First-principles data

potassium iron oxide (K3FeO3) (C2/m), (110) slab, outermost layer O, subsurface K, from the bulk band edges | HSE06 | ionisation energy: 3.86 eV
Ba3CaRu2O9 (P63/mmc), (10-10) surface, ending in 2 Ba (out of Ba2Ru2) over 2 O, 2 O, 2 Ru (out of Ba2Ru2) and 4 O, from the bulk band edges | HSE06 | ionisation energy: 4.46 eV
Ba3S4I2 (C2/c), (11-1) slab, outermost layer I, subsurface Ba, from the bulk band edges | HSE06 | ionisation energy: 5.43 eV
K4Ru2OCl10 (I4/mmm), (101) surface, ending in half a plane of K over 2 Cl, from the bulk band edges | HSE06 | ionisation energy: 6.41 eV
zirconium trisulfide (ZrS3) (Cmcm), (130) slab, outermost layer S, subsurface S and ZrS, from the bulk band edges | HSE06 | ionisation energy: 6.29 eV
enargite Cu3AsS4, (010) slab, outermost layer CuAsS2, subsurface Cu2S2, from the bulk band edges | HSE06 | ionisation energy: 5.98 eV
BaBAsS4 (Pnma), (001) surface, ending in Ba over 2 S, from the bulk band edges | r2SCAN+rVV10 | ionisation energy: 4.98 eV
SrAgSF (P4/nmm), (102) slab, outermost layer AgF, subsurface S, from the bulk band edges | HSE06 | ionisation energy: 5.07 eV
Ba3In(BO3)3 (R-3), (11-20) slab, outermost layer a half-occupied layer of Ba2O2, subsurface Ba, from the bulk band edges | r2SCAN | ionisation energy: 3.79 eV
NaEuAsS4 (Ama2), (120) surface, ending in half a plane of S over half a plane of EuS2, half a plane of S and As, from the bulk band edges | r2SCAN | ionisation energy: 4.96 eV
SnSi2O6 (C2/c), (100) slab, outermost layer 2 O, subsurface Si, from the bulk band edges | HSE06 | ionisation energy: 9.63 eV
C14H12Br2N2Pb (C2/c), (20-1) slab, outermost layer Br (out of HBr), subsurface H, H, H (out of HBr), PbC14N2H6, HBr, H, H, H, H, HBr and PbC14N2H6, from the bulk band edges | r2SCAN+rVV10 | ionisation energy: 6.34 eV
Cu3TeS3Cl (R3m), (11-20) slab, outermost layer a half-occupied layer of S, subsurface Cu, from the bulk band edges | r2SCAN | ionisation energy: 5.36 eV
AgHgPS4 (Pc), (10-1) surface, ending in half a plane of S over 2 S, from the bulk band edges | HSE06 | ionisation energy: 6.37 eV
gadolinium tantalum oxide (GdTa3O9) (C2/m), (100) slab, outermost layer 2 Ta, subsurface O, from the bulk band edges | HSE06 | ionisation energy: 7.26 eV
CH3NH3AsO2·H2O (P21), (001) slab, outermost layer H, subsurface O, from the bulk band edges | HSE06 | ionisation energy: 6.06 eV
iron diboride (FeB2) (Pnma), (110) slab, outermost layer B, subsurface FeB, from the bulk band edges | r2SCAN | ionisation energy: 4.64 eV
strontium iridium oxide (SrIrO4) (C2/c), (010) slab, outermost layer SrO2, subsurface Ir, from the bulk band edges | r2SCAN | ionisation energy: 4.32 eV
ordered GeSe0.5S1.5 (Cm), (20-1) slab, outermost layer S, subsurface S and 2 Ge, from the bulk band edges | r2SCAN+rVV10 | ionisation energy: 6.55 eV
copper titanium telluride (Cu4TiTe4) (I-42m), (112) slab, outermost layer Ti, subsurface 4 Te, from the bulk band edges | r2SCAN | ionisation energy: 4.24 eV
cadmium beryllium telluride (CdBeTe2) (Pmc21), (010) slab, outermost layer Te, subsurface Be, from the bulk band edges | HSE06 | ionisation energy: 5.60 eV
Cu2VO3(PO4) (Cm), (010) slab, outermost layer Cu, subsurface 2 O, from the bulk band edges | r2SCAN | ionisation energy: 7.64 eV
calcium phosphide (CaP7) (P21/c), (10-1) slab, outermost layer Ca, subsurface 2 P, from the bulk band edges | HSE06 | ionisation energy: 4.65 eV
manganese selenite (MnSeO3) (P21/c), (001) slab, outermost layer MnO, subsurface O, from the bulk band edges | HSE06 | ionisation energy: 6.53 eV
Th2S3-type titanium(III) oxide, (101) slab, outermost layer O, subsurface O and TiO, from the bulk band edges | r2SCAN+U | ionisation energy: 4.69 eV
magnesium tantalum sulfide (MgTa2S4) (Imm2), (010) slab, outermost layer Mg, subsurface 2 S, from the bulk band edges | HSE06 | ionisation energy: 3.85 eV
barium yttrium indium sulfide (Ba2YInS5) (Cmc21), (100) slab, outermost layer Ba2YInS5, subsurface Ba2YInS5, from the bulk band edges | HSE06 | ionisation energy: 5.57 eV
CaIn2O4 (Fd-3m), (100) surface, ending in half a plane of Ca over 2 O, from the bulk band edges | r2SCAN | ionisation energy: 5.90 eV
PZT 25/75 (Pb4ZrTi3O12) (I4mm), (100) slab, outermost layer Pb4O4, subsurface ZrTi3O8, from the bulk band edges | HSE06 | ionisation energy: 5.21 eV
barium niobium oxide (Ba4Nb2O9) (P63/m), (10-10) slab, outermost layer 2 Ba (out of Ba2Nb2), subsurface 2 O, O, O, 2 Nb (out of Ba2Nb2) and 2 O, from the bulk band edges | HSE06 | ionisation energy: 4.75 eV
dibismuth trimolybdenum dodecaoxide (Bi2Mo3O12) (P21/c), (001) slab, outermost layer O, subsurface Bi (out of BiO), O (out of BiO), O, MoO2 and O, from the bulk band edges | HSE06 | ionisation energy: 7.60 eV
manganese oxide (Mn5O8) (C2/m), (100) slab, outermost layer Mn, subsurface 4 O, from the bulk band edges | HSE06 | ionisation energy: 5.27 eV